Computed values

the reaction cyclo[CH2CH2CH2CH2CHCH]* → cyclo[CH2CH2CH2CHCHCH]* + H* on Si-terminated hexagonal MoSi2(10-11) / RPBE//rev-vdW-DF2 (remark: not checked against measurements) / reaction energy with each species adsorbed separately 0.75 eV